r²SCAN gives a neutral vacancy on the titanium sublattice (V(Ti)) (3-fold site) in orthorhombic ZnTi4N2 in Cmcm (42-atom host supercell, chemical potentials taken from the elemental phases) a formation energy of 3.17 eV.
GGA-PBEsol predicts that neutral tin on the calcium site (Sn(Ca)) (next to 12 Au and 4 Sn) in triclinic Sn3Au8Ca3 in P-1 (28-atom host supercell, chemical potentials taken from the elemental phases) has a formation energy of 2.24 eV.
GGA-PBEsol predicts that a neutral C interstitial in ScPd2In7 in I4/mmm (30-atom cell, from the pure elements) has a formation energy of 1.94 eV.
r2SCAN+D3(BJ)-ATM predicts that a neutral Nb vacancy in ZrTi3NbN5 in R3m (40-atom cell, from the pure elements) (remark: doubtful: it includes the strain energy of another functional's geometry) has a formation energy of 1.27 eV.
PET-OMat-S (machine-learned potential) predicts that a neutral native barium interstitial (Ba(i)) in tetragonal Ga4Pd3Ba in P4/mmm (32-atom host supercell, chemical potentials taken from the elemental phases) has a formation energy of 2.85 eV.
HSE predicts that a neutral vacancy on the zirconium sublattice (V(Zr)) (site 3 of 3) in trigonal Ga6Zr10N in P-31m (34-atom host supercell, chemical potentials taken from the elemental phases) (remark: doubtful: it includes the strain energy of another functional's geometry) has a formation energy of 3.96 eV.
PET-OMat-S (machine-learned potential) predicts that a neutral Ca-on-Al antisite in CaCuZnAl in R3m (32-atom cell, from the pure elements) has a formation energy of 1.57 eV.
GGA-PBEsol gives a neutral vacancy on the strontium sublattice (V(Sr)) in orthorhombic Fe3Sr2O3S2 in Pbam (40-atom host supercell, chemical potentials taken from the elemental phases) a formation energy of 3.97 eV.